With r²SCAN, we obtain for NbC (space group P-6m2, no. 187) (remark: without LO-TO splitting) a highest optical phonon frequency at Γ of 496 1/cm. In the lab, NbC (Fm-3m) shows a zone-centre TO phonon of 17 THz (zone-centre optical mode, TO and LO not distinguished).
Calculations on B6P (space group R-3m, no. 166) with GGA-PBEsol (remark: without LO-TO splitting) yield a highest optical phonon frequency at Γ of 1057 1/cm.